Calculations on CeMnFeGe2 (#119) with r2SCAN (remark: doubtful: the average over energy may be far from the value at the Fermi level itself, and can even change the other way) yield a density of states N(E) averaged over approximately EF ± 0.2 eV of 1.072 states/eV per atom and a near-EF spin polarization of -17.49 %.
Calculations on Hf5ZrSe8 (#1) (-1% axial strain in the [001] direction) with PBEsol yield an atomic volume of 21.2 A^3/atom.
With MACE-MPA-0 (machine-learned potential), we obtain for Ti2Co7 (#12) an E_f of -0.20 eV atom⁻¹.
With LDA, we obtain for SrPd2AsP3 (#44) a density of states N(E) averaged over approximately EF ± 0.2 eV of 0.192 states/eV per atom.
Calculations on Ti3TaTl2C2 (#156) with HSE06 yield an atomic volume of 15.1 A^3/atom.
With r2SCAN, we obtain for Ti2Ni7 (#69) a density of states N(E) averaged over approximately EF ± 0.2 eV of 0.950 states/eV per atom.
With HSE06, we obtain for Ni3GeSe4 (#7) a density of states N(E) averaged over approximately EF ± 0.4 eV of 0.515 states/eV per atom.
With MS0, we obtain for NbWTa2Te8 (#25) (fixed NbWRe2Te8 cell) a density of states N(E) averaged over approximately EF ± 0.4 eV of 0.639 states/eV per atom.
Calculations on HfPd2In (#123) with r2SCAN+SOC yield a density of states N(E) averaged over approximately EF ± 0.2 eV of 0.457 states/eV per atom and an average Fermi velocity of 4.539 10⁵ m/s.
With MS0, we obtain for MgBeSi2P4 (I-4) an E_f of -0.45 eV atom⁻¹.
With mBEEF, we obtain for MgRhF6 (#147) (remark: doubtful: it includes the strain energy of another functional's geometry) an E_f of -2.35 eV atom⁻¹.
In the lab, unstrained AgAlSe2 (chalcopyrite, I-42d) shows a refractive index of 2.47. With r2SCAN0, we obtain for chalcopyrite silver aluminum selenide (+0.8% axial strain in the [110] direction) an absorption edge at α = 10 μm⁻¹ of 4.523 eV, a reflectance at 589 nm of 16.39 %, an index of refraction at 589 nm of 2.360, an extinction coefficient κ (λ = 589 nm) of 0.000, an index of refraction at 193 nm of 2.688 and an extinction coefficient κ (λ = 193 nm) of 1.310.